wurtzite gallium mononitride (P63mc), (Li_i–Ca_Ga) defect complex, charge +1, spin 1/2, about Cs symmetry, nucleus: Ca with 5 N at 2.17 to 2.88 Å and 1 Li at 2.47 Å, part of the defect, 2.17 Å from the atom with the most spin by PBEsol on HSE06 geometries → calcium-43 NQCC 0.54 MHz, net spin within the atom's Voronoi cell 0.036 electrons